Calculated properties

Crystal	Symmetry	Case	Method	Remark	Result
BaLa2ZnS5	I4/mcm, tetragonal	-	strained cells' levels (r2SCAN, without spin-orbit coupling)	-	conduction-band deformation potential 2.4 eV
Gd2Ge2O7	Fd-3m	temperature: 300	DFT-r2SCAN	without scattering by spins	r2SCAN-BTE phonon thermal conductivity at room temperature, maximised over all directions 6.37 W m-1 K-1; average lattice thermal conductivity κ_L at room temperature without isotope scattering (Boltzmann transport equation, r2SCAN) 6.44 W m-1 K-1; lattice contribution to the thermal conductivity along a at room temperature (Boltzmann transport, r2SCAN functional) 6.37 W m-1 K-1; κ_L along b at room temperature (r2SCAN, phonon BTE) 6.37 W m-1 K-1; lattice thermal conductivity along the c axis at room temperature (BTE, r2SCAN) 6.37 W m-1 K-1
Ba3Sr3Ag4Te14	P-3, trigonal	-	r2SCAN+rVV10	-	ρ 6.00 g/cm^3; energy above the convex hull of competing phases 25 meV per atom; cohesive energy E_c 3.56 eV/atom
MnFeAl2	I4/mmm	double counting: fixed, bands: r2scan, kelvin: 600	r2SCAN+DMFT at 600 K with a fixed double counting, paramagnetic, with an assumed rate for phonons	-	dc resistivity ρ at T = 600 K (DMFT) 147 μΩ cm; DMFT Seebeck coefficient at 600 K -12 μV/K
Co3Ni	Pm-3m, cubic	(221) face	DFT-r2SCAN	-	surface energy 2.58 J m⁻²
Cu3NiSiS5	P1, triclinic	wavelength: 555, thickness: 200	r2SCAN, from the optical spectrum	-	ħω_p (Drude) 0.95 eV
Cu2ZnO2	P4_12_12, tetragonal	temperature: 300	Boltzmann equation in PET-MAD, on a structure that the potential relaxed and DFT didn't	-	isotropic average of the lattice thermal conductivity κ_l at room temperature from MLP-based BTE calculations 4.38 W m-1 K-1; lattice thermal conductivity along the most conductive direction at room temperature from the Boltzmann transport equation with a machine-learned potential 4.89 W m-1 K-1; MLIP-BTE phonon thermal conductivity at room temperature, minimised over all directions 4.12 W m-1 K-1; lattice thermal conductivity anisotropy ratio κ_max/κ_min at room temperature (BTE, machine-learned potential) 1.19; mean lattice contribution to the thermal conductivity at room temperature with all elements monoisotopic (Boltzmann equation, machine-learnt potential) 4.44 W m-1 K-1; mean frequency-normalised phonon linewidth at room temperature from MLIP-based Boltzmann transport 1.30 %
MgHgZn2Se4	I-42m, tetragonal	-	r2SCAN+rVV10	-	magnetization M 0.00 μB per atom